DFT-HSE06 run on SiGeO4 (P1, triclinic) (remark: doubtful: it includes the strain energy of another functional's geometry) finished: enthalpy of mixing ΔH_mix from the C2 end members GeO2 and SiO2 = 10.13 meV per atom